Simulation summary

At the level of a collision-limit estimate on CCSD(T)//PBE0-D3(BJ), the gas-phase reaction Cu(Me-amd) → Cu + Me-amd (Me-amd: N,N'-dimethylacetamidinato) (remark: not checked against measurements; the program warned about an electronic state) shows an upper bound on log10(k∞/s⁻¹) at 200 °C of -14.3, an upper bound on log10(k∞/s⁻¹) at 300 °C of -8.9 and an upper bound on log10(k∞/s⁻¹) at 400 °C of -5.1. At the DD-r2SCAN level, Zn on Ga's site next to interstitial H in zinc-blende GaP in F-43m (in its lowest form at each charge) (remark: the pair may not be bound; not checked against measurements) shows a lowest eigenvalue of the elastic dipole tensor in charge state -2, with the Fermi level at the VBM (positive for lattice expansion) of 0.4 eV, an intermediate principal value of the elastic dipole tensor (positive = expansive) for charge state -2, Fermi level at the VBM of 2.3 eV and a largest eigenvalue of the defect force-dipole tensor at charge -2, with the Fermi level at the valence band edge (positive when the defect expands the lattice) of 2.5 eV. At the r2SCAN level, an O atom (bonded to 2 In and 1 Ga; 2.18 Å from the defect) at interstitial H (charge +1; as a hydroxyl; nearest metals Ga at 2.4 Å, Ga at 2.5 Å, Ga at 2.9 Å, Ga at 2.9 Å and In at 3.4 Å) in amorphous phase of In-Ga-Zn-O with 2:3:1 cation stoichiometry (remark: not checked against measurements; a learned potential made the glass; without the cell's charged background, about 0.2 eV higher per unit of positive charge; with the core hole its sign may differ) shows an O 1s binding energy shift in the initial-state approximation, relative to the O mean in the pristine film of 0.12 eV and an initial-state contribution to the O 1s binding energy shift, referenced to the same atom with no defect present of 0.33 eV. According to r2SCAN+rVV10, NO on the monoclinic HfO2(-111) facet, hydroxylated with 2.3 terminal and 2.3 bridging OH per nm² and carrying 2.3 H2O per nm² (adsorbed without dissociation, 0.76/nm²) has a shortest bond from adsorbate N to surface Hf of 2.45 angstrom and a maximum change in N–O bond length upon adsorption of -0.001 angstrom. At the r2SCAN level, the C_As–C_As center in CuAu-I ordered InGaAs2 (In and Ga in alternate (001) planes (the real alloy is mostly random), charge +2, C1 symmetry, local vibrational mode: the 4th highest of 4 found about its light atoms) (remark: may lie within the host's longitudinal optical band) shows a fraction of the mode's kinetic energy on the other of the two defect C atoms of 0.30, a kinetic energy distribution (KED) fraction for one gallium atom 2.01 Å from the defect's carbon of 0.15, a kinetic energy distribution (KED) fraction for one gallium atom in the vicinity of the defect of 0.13, a mode kinetic energy fraction on the larger contributor of 2 nearby As atoms of 0.07, a fractional contribution of a nearby arsenic atom to the kinetic energy of the mode (lesser of 2 such contributions) of 0.06 and a fraction of the mode's kinetic energy on one of the two C atoms of the defect of 0.06. According to r2SCAN, Si_C at the 60° perfect dislocation in C in Fd-3m, #227 (Burgers vector 1/2⟨110⟩, line along ⟨110⟩, glide plane (111), core structure: glide set, with a 5/7 ring and its core atoms paired along the line, one defect per 10.1 Å of line) (remark: this method missed its lab check in Si) has a defect–dislocation binding energy at EF = EV + 0.06 eV, positive for attraction of 4.02 eV and a defect–dislocation binding energy at EF = EV + 3.38 eV, positive for attraction of 4.45 eV. According to r2SCAN, a Zn atom (bonded to 4 O; to 5 O without the defect; 2.68 Å from the defect) at an O vacancy holding one H (charge +1; as H on metal; the missing O was bonded to 3 In and 2 Zn; nearest metals Zn at 1.9 Å, In at 2.1 Å, In at 2.5 Å, In at 2.7 Å and Zn at 2.7 Å) in amorphous In-Zn oxide (In:Zn = 1:2) (remark: such values missed their lab check; a learned potential made the glass) has a zinc-67 quadrupolar coupling C_Q of 9.9 MHz and an EFG asymmetry parameter η of 0.46. At the RPBE level, RuO2 in P42/mnm (rutile-type structure, in shear on (110) along [001], other stresses relaxed) (remark: not checked against measurements; in r2SCAN an instability sets in before the peak; the crystal gives way abruptly) shows a γ_eng at τ_peak of 25.2 %. At the harmonic transition-state theory on r2SCAN+rVV10//rev-vdW-DF2 level, the reaction Hf(NH3)Cp2Cl* → Hf(NH3)Cp2* + Cl* on Hf/N-terminated HfN(100) (remark: the same calculation in rev-vdW-DF2 missed its lab check on barriers) shows a 200 °C forward rate constant, log10(k/s⁻¹) of 7.9, a 300 °C forward rate constant, log10(k/s⁻¹) of 8.8, a 400 °C forward rate constant, log10(k/s⁻¹) of 9.4 and a log10 of the backward rate constant in site⁻¹ s⁻¹ at 300 °C and unit coverages of -3.9. According to transition-state theory on HSE06-D3(BJ)//r2SCAN+rVV10 with a CCSD(T) cluster correction, the etch step (*O)SiF3 + HF(g) + MeOH(g) → *OH + CH3OH(g) + SiF4(g) (HF breaking the last Si-O back bond, with MeOH as the proton's relay; once the site has reacted with 2 HF) on α-cristobalite SiO2(101) with 4.9 single silanols per nm² (1.63 nm² cell) (remark: r2SCAN+rVV10 missed its lab check on barriers; the products lie above the transition state; the saddle may be that of another motion) has a log base 10 of the per-second reaction rate constant of the adsorbed species at 25 °C of -0.1, a log base 10 of the per-second reaction rate constant of the adsorbed species at 250 °C of 4.9 and a log base 10 of the per-second reaction rate constant of the adsorbed species at 600 °C of 7.5. According to rev-vdW-DF2, HCHO* → HCO* + H* on Ir(111) precovered with 1.9 hfac nm⁻² (1.61 nm² cell, hfac: hexafluoroacetylacetonate) (remark: this method missed its lab check on clean surfaces' barriers; any barrier to entering the layer is left out; the saddle is mainly another motion than the bond's breaking) has an apparent activation energy relative to the gas-phase reactant of -0.77 eV. At the r2SCAN+rVV10 level, one triplet O2 molecule in amorphous Al3O3N (at one cell's bottleneck, in a ring of 5 Al and 5 O atoms, centred 1.22 Å from the nearest atom of the undisturbed glass, closest contact O to O 1.98 Å) (remark: a learned potential made the glass; bonds of the glass change; the search can miss sites where the gas takes an electron or reacts; for the intact gas, which may also react with the glass; the gas is partly an ion, which semilocal DFT favours; some of the gas's spin passes to the glass; a lower path may be missing) shows a length of the diffusive jump over the energy barrier of 3.1 angstrom, a maximum host-atom displacement between the endpoints of the migration step of 0.9 angstrom, a barrier height of that single hop above the higher of its two minima, at coarser numerical settings of 2.02 eV and an ETS − E(deeper site) for that single hop at coarser settings of 2.06 eV.